First-principles data

## Hg4 Se1 Te3 [Pmn21], (100) slab
r2SCAN+rVV10 results
remark: perhaps lowered by a distortion
surface energy: 0.24 J/m²

## 2H-AgCoO2 [P63/mmc], (11-20) surface, no spin
r2SCAN+U+rVV10 results
surface energy: 1.99 J/m²

## Cu6Zn3Sn3Se4S8 [Cm], (023) surface
r²SCAN results
remark: may be polar
surface energy: 0.48 J/m²

## half-Heusler TiRhSn, (331) slab
r²SCAN results
surface energy: 1.33 J/m²

## Al4 Os3 Pt1 [P4/mmm], (001) slab
r²SCAN results
surface energy: 2.23 J/m²

## Bi1 Ca1 O3 [P21/c], (012) slab
r2SCAN+rVV10 results
surface energy: 0.98 J/m²

## Al2 Ti1 V1 [P4/mmm], (203) slab
r²SCAN results
surface energy: 1.87 J/m²

## Al3 C3 Lu1 [P63/mmc], (10-10) slab
r2SCAN+rVV10 results
surface energy: 2.17 J/m²

## Cd1 Cu4 S8 Sn2 Zn1 [P-42m], (101) slab
r²SCAN results
surface energy: 0.61 J/m²

## Al1 Fe1 Hf1 [Amm2], (111) slab
r²SCAN results
surface energy: 2.22 J/m²

## As2 Sr1 Zn2 [Pnma], (102) slab
r²SCAN results
surface energy: 0.66 J/m²

## Y2Ni4Ga3 [Cmce], (101) surface, no spin
r²SCAN results
surface energy: 1.38 J/m²